Simulation summary

AsGa2N in P-4m2, tetragonal, strained +3.38% in shear between [100] and [001]
functional: DFT (LDA)
strain energy: 4.047 meV per atom
shear stress τ: 2.360 GPa

Mg2SnSiN4 in I-4, +3% biaxial strain in the (001) plane
functional: DFT (PBEsol)
calculated band gap Eg: 1.98 eV